r²SCAN run on Cr3Rh13 (space group Amm2), at 4 GPa (remark: doubtful) finished: magnetization M = 0.3 μB per atom
r²SCAN run on Y2NbVO8 (space group I-4m2) finished: volume per atom = 14 Å3/atom
SevenNet-0 (machine-learned potential) run on Li4ZrS4 (space group I-42m) finished: ΔHf = -1.3 eV/atom
EAM (force field) run on PtNi3Cu3Al (space group R3m) finished: lowest q = 0 optical phonon frequency ν_opt (minus sign if imaginary) = 85.30 1/cm
GGA-PBEsol run on Ba2LaTaO6 (space group R-3), +0.75% uniaxial strain along [1-100] (remark: doubtful) finished: effective mass of electrons = 0.74 m₀
HSE run on RhPtAl2 (space group P4/mmm) finished: mean density of states in a window of roughly ±0.2 eV centred on EF = 0.202 states/eV per atom, mean Fermi speed = 10.75 10⁵ m/s
SevenNet-0 (machine-learned potential) run on Mo6NiGa (space group Pm-3) finished: K0 = 252 GPa
r2SCAN+SOC run on Ti2Ru7 (space group Fmmm), uniaxial strain ∥ [001]: +1.5%, transverse dimensions constant finished: mean density of states in a window of roughly ±0.2 eV centred on EF = 1.223 states/eV per atom
EAM (force field) run on Pd4Mg3Al (space group P4/mmm), P4/mmm ordered phase, 33% dissimilar pairs finished: energy relative to the ordered Im-3m structure = -39.20 meV/atom
PET-OMat-S (machine-learned potential) run on Mg4MnSe4Te (space group I-4) finished: K0 = 43 GPa
r²SCAN run on Al4MnPd5 (space group P4/mmm) (remark: not the ground state) finished: degree of spin polarisation around EF = -6.46 %, maximum local spin moment = 4.269 μB
r²SCAN run on Zr4Si4Te2SeS (space group Imm2) finished: mean density of states in a window of roughly ±0.4 eV centred on EF = 0.157 states/eV per atom
LDA (VWN) run on CrFe2Al (space group F-43m) (remark: doubtful) finished: magnetization M = 0.6 μB per atom [measured: CrFe2Al (L2_1, Fm-3m): saturation moment per atom 0.417 μB]
HSE run on scheelite SrWO4 (space group I41/a), -3.6% biaxial strain in the (110) plane finished: computed direct gap Eg,dir = 5.926 eV, energy relative to the unstrained structure = 16.18 meV/atom, average in-plane stress (σxx + σyy)/2 (tensile > 0) = -4.514 GPa
r²SCAN run on CrPt5 (space group P4/mmm) finished: volume per atom = 15 Å3/atom
GGA-PBEsol run on PtAgO2 (space group P2/m) finished: Debye temperature (elastic) = 263.5 K
HSE run on BaCuPSe4 (space group I-4) finished: effective mass of electrons = 1.50 m₀
optB88-vdW run on Mn4GeTe5 (space group R-3m) (remark: not the ground state; doubtful: it includes the strain energy of another functional's geometry) finished: ΔHf = 0.0 eV/atom
HSE run on PbHgSeTe (space group P4mm), on the lattice of PbSnSeTe finished: computed energy band gap = 0.0 eV
evGW0@r2SCAN run on paraelectric LiTaO3, [0001], [1-100] shear strain component = +6.75% finished: computed energy band gap = 4.8 eV [measured: unstrained LiTaO3 (R3c): band gap 4.7 eV]
r²SCAN run on VHf2TaSi4 (space group Pmmm), at 6 GPa finished: volume per atom = 15 Å3/atom
mTASK run on Co2OS (space group Pmmn) (remark: doubtful: a missing or small moment may come from starting with too little spin, or none) finished: mean density of states in a window of roughly ±0.2 eV centred on EF = 0.321 states/eV per atom
HSE run on Na2CdSiSeS3 (space group Cmm2) finished: energy relative to the ordered Cm structure = 1.468 meV/atom
LAK run on Ti4AlSn (space group P-6m2) finished: mean density of states in a window of roughly ±0.2 eV centred on EF = 0.857 states/eV per atom